Computed values

When Pm on In's site in InSbO4 [P21/c] (in the growth that favours it most) is calculated with r²SCAN with HSE06 band edges, the defect formation energy ΔHD,q (q = +1, EF = EV) is 0.50 eV and the defect formation energy ΔHD,q (q = 0, EF = EV) is 1.06 eV.
When hexagonal Ti6FeGa2 [P-62m, No. 189] is calculated with r²SCAN+SOC, the MCA constant is 0.011 MJ/m³ and the magnetocrystalline anisotropy (MCA) is 0.0097 meV per magnetic atom.
When hexagonal ordered W0.875Mo0.125Se2 [P-6m2, No. 187] is calculated with HSE06+SOC, the intrinsic conductivity normalised by the relaxation time τ at 600 K is 1.2e-05 ×10¹⁸ per Ω m s.
When tetragonal AgCuZnGeTe4 [I-4, No. 82] is calculated with r²SCAN+rVV10, the Ag root mean square displacement (1D RMSD) at 0 K is 0.051 Å, the Cu root mean square displacement (1D RMSD) at 0 K is 0.052 Å, the Zn root mean square displacement (1D RMSD) at 0 K is 0.052 Å, the Ge root mean square displacement (1D RMSD) at 0 K is 0.044 Å and the Te root mean square displacement (1D RMSD) at 0 K is 0.041 Å.
We ran r²SCAN+rVV10 shifted to the HSE06 gap on triclinic C12H14O2 [P-1, No. 2] and found that its constringence is 8.1.
We ran DFT-r2SCAN on Si0.5Sr0.5O1.09N0.27 on top of GaN (remark: a learned potential made the glass) and found that its optical dielectric constant of the insulator is 2.872.
When orthorhombic Na2MnN2 [Ibam, No. 72] is calculated with r²SCAN+SOC, the MCA constant is 0.029 MJ/m³ and the magnetocrystalline anisotropy (MCA) is 0.012 meV per magnetic atom.
When tetragonal NaCuC2 [P4/mmm, No. 123] (T = 300 K) is calculated with DFT-r2SCAN, the median lifetime of phonons carrying heat along the best-conducting direction is 1.8 ps.
When monoclinic NiRhCu2 [C2/m, No. 12] is calculated with r²SCAN+SOC, the orbital moment per Ni atom for M ∥ [−0.69 0 1] is 0.038 μ_B, the orbital moment per Rh atom for M ∥ [−0.69 0 1] is 0.040 μ_B, the orbital moment per Ni atom for M ∥ [0.43 0 1] is 0.039 μ_B and the orbital moment per Rh atom for M ∥ [0.43 0 1] is 0.041 μ_B.
When cubic MnRhIrGa [F-43m, No. 216] is calculated with r²SCAN+SOC, the m_orb(Mn) for M ∥ [1 −1 1] is 0.042 μ_B and the m_orb(Mn) for M ∥ [110] is 0.045 μ_B.
When Ba3Sr [Cmcm] is calculated with DFT-r2SCAN, the 5d-projected local density of states at the Fermi level per eV per barium atom is 0.84 and the 4d-projected local density of states at the Fermi level per eV per strontium atom is 0.64.
We ran DFT-HSE06 on a Ta vacancy defect (v_Ta) in monoclinic Ca4Ta2O9 [P21/c, No. 14] (site multiplicity 4, Wyckoff letter e, coordinates 0.17 0.51 0.34) and found that its (3+/2+) triple donor level above the valence band is 0.61 eV.
When 1L MoSi2N4 supported on Rh(110) is calculated with r²SCAN+rVV10, the vacuum level with the sheet relative to that without it is -0.933 eV.
When rhombohedral MnTiF6·6H2O [R-3, No. 148] is calculated with r²SCAN+SOC, the MCA constant is 0.0002 MJ/m³ and the magnetocrystalline anisotropy (MCA) is 0.0003 meV per magnetic atom.
We ran r²SCAN+rVV10 on Ag2MnGeTe4 [I-42m] and found that its rms displacement of Ag along c at 298 K is 0.187 Å, its root-mean-square displacement of silver perpendicular to the c axis at 298 K is 0.195 Å, its rms displacement of Mn along c at 298 K is 0.166 Å, its root-mean-square displacement of manganese perpendicular to the c axis at 298 K is 0.142 Å, its rms displacement of Ge along c at 298 K is 0.119 Å and its root-mean-square displacement of germanium perpendicular to the c axis at 298 K is 0.123 Å.
When tetragonal Pt2Ge [I4/mmm, No. 139] is calculated with DFT-r2SCAN, the hyperbolic bandwidth is 0.00 eV.